DFT results

According to r2SCAN+rVV10, a (100)-oriented surface of Bi3 Ni1 (Im-3, No. 204) (non-spin-polarized) has an electron work function of 4.29 eV.